DFT results

crystal  system  method  remark  log10 of the rate of crossing the barrier in s⁻¹ (from the gas at 1 Torr, per free site, 400 °C)  log10 of the rate of crossing the barrier in s⁻¹ (from the gas at 1 Torr, per free site, 600 °C)  log10 of the rate of crossing the barrier in s⁻¹ (from the gas at 1 Torr, per free site, 800 °C)  log10 of the rate of crossing the barrier in s⁻¹ (from the gas at 1 Torr, per free site, 1000 °C)  log10 of the rate constant of crossing the barrier in s⁻¹ (from the adsorbed state, 400 °C)  log10 of the rate constant of crossing the barrier in s⁻¹ (from the adsorbed state, 600 °C)
H-terminated Si(001)-(2×1) except at the reaction site  reaction SiH2Cl2(g) → SiHCl2* + H* (dissociative adsorption) at the two atoms of one dimer (bare Si and bare Si), 2.36 nm² surface cell  transition-state theory on r2SCAN+rVV10  this method missed its lab check on barriers  2.5  2.2  2.1  2.1  11.2  11.4